With r2SCAN, we obtain for SrW₂Se₆ (#12) an E_f of -0.72 eV per atom. With PET-OMat-S (machine-learned potential), we obtain for Cu₄NiAl₅ (#123) an average volume per atom of 12.9 Å³/atom. Calculations on Sr3Mg2Ag2As4 (P-3m1) with PET-MAD-S 1.6 (machine-learned potential) yield an average volume per atom of 25.0 Å³/atom. With r2SCAN, we obtain for Ge6Si5C3 (Cm) (+2% uniaxial strain along [001]) an average volume per atom of 16.8 Å³/atom. Calculations on Sn₂Ge₃Se₅ (#166) with optB88-vdW (remark: doubtful: it includes the strain energy of another functional's geometry) yield an E_f of -0.39 eV per atom. Calculations on TaNbN2 (P3m1) with LAK yield an E_f of -0.88 eV per atom. With r2SCAN, we obtain for MgAg₂SnSe₄ (#121) ((110)-plane biaxial strain: +0.75%) an average volume per atom of 27.6 Å³/atom. With PET-OMat-S (machine-learned potential), we obtain for NiMg3 (Pm-3m) a min. optical phonon freq. at Γ (imag. as negative) of 122.2 cm⁻¹. With PBEsol, we obtain for InGa5B2N8 (R3m) a direction-averaged hole mass m_h (harmonic mean) of 0.643 m0. Calculations on VNi (#123) (-0.5% strain applied along the [001] axis) with TM yield an average DOS within approximately ±0.2 eV of the Fermi level of 0.934 states/eV per atom, a ⟨v_F⟩ of 3.622 10⁵ m/s, an E_strain of 0.351 meV atom⁻¹ and a σ_uniaxial (tensile > 0) of -1.767 GPa. With PET-OMAD-S (machine-learned potential), we obtain for Y₃ScGa₂Se₆ (#8) ((100)-plane biaxial strain: -0.8%) an E_strain of 0.952 meV atom⁻¹ and an average in-plane stress (tensile positive) of -0.813 GPa. Calculations on Au₄Cu₃Zn (#139) with MACE-MPA-0 (machine-learned potential) yield an isotropic shear modulus μ (Hill approximation) of 27.25 GPa, an isotropic Young's modulus in the Voigt–Reuss–Hill (VRH) scheme of 76.27 GPa, a c11 of 168.8 GPa, a c12 of 87.20 GPa, a c13 of 122.3 GPa and a c33 of 135.3 GPa. With r2SCAN, we obtain for KGaBiH (#156) an isotropic shear modulus μ (Hill approximation) of 16.70 GPa, an isotropic Young's modulus in the Voigt–Reuss–Hill (VRH) scheme of 40.85 GPa, a c11 of 68.69 GPa, a c12 of 19.65 GPa and a c13 of 10.90 GPa. With r²SCAN0, we obtain for Sc₃GaSb₄Se₄Te₈ (#6) (remark: doubtful) a calculated energy band gap of 0.61 eV. With PET-OMat-S (machine-learned potential), we obtain for Mg₂CoSn (#194) ((0001)-plane biaxial strain: -0.5%) an average volume per atom of 18.3 Å³/atom. Calculations on CS2 (Cmce) (at 3 GPa) with LDA yield a direction-averaged hole mass m_h (harmonic mean) of 0.739 m0.